First-principles data

* monoclinic SrRu3O9 (P21/m, No. 11), calculated at 300 K: r2SCAN force from third-order IFCs as % of that from second-order IFCs at classical thermal displacements 17, % of heat-carrying phonon scattering from 4ph processes 5, percent of lattice heat conduction due to interband phonon tunneling 9